DFT results

r2SCAN meta-GGA predicts that Sm2Au10Al13 (I-4m2, no. 119) has an atomic volume of 19.0 Å³/atom.

r2SCAN+rVV10 predicts that ZrCoNi2P (Pmm2) (remark: the magnetic order is undecided) has a net spin moment of 0.51 Bohr magnetons per atom.

r2SCAN+rVV10 predicts that La2ZnNiS5 (Pbcm, no. 57) has an atomic volume of 21.7 Å³/atom.

r2SCAN meta-GGA gives the (0 1 3) surface plane of MnCo2B (Immm, no. 71) a workfunction of 4.66 eV.

r2SCAN meta-GGA gives Ti5W3In2 (Pmmm, no. 47) an E_f of -0.15 eV per atom.

r2SCAN+rVV10 predicts that Sc2GeSe5 (C2/c) has a net spin moment of 0.00 Bohr magnetons per atom.

r2SCAN meta-GGA gives NiS (Fm-3m) a rigidity modulus of 71 GPa and an E of 175 GPa.

r2SCAN meta-GGA gives Ti3N (P42/mnm) an E_f of -1.09 eV per atom.

r2SCAN+rVV10 gives the (1 0 0) surface plane of Mn2HgSn (C2/m, no. 12) a workfunction of 4.20 eV.

r2SCAN meta-GGA predicts that BaOsO3 (P6_3/mmc, no. 194) has a maximum on-site magnetic moment of 0.57 μB, a spontaneous magnetization of 0.00 T, a magnitude of the spin polarization at the Fermi level of 0.00 % and an energy change from FM to the most stable non-FM ordering of -10 meV per magnetic atom.

r2SCAN+rVV10 predicts that Hf2Se5 (C2/m, no. 12) has an E_f of -1.32 eV per atom.

r2SCAN+U gives YCo(BO3)2 (C2) a maximum on-site magnetic moment of 3.07 μB, a spontaneous magnetization of 0.00 T and an energy change from FM to the most stable non-FM ordering of -30 meV per magnetic atom.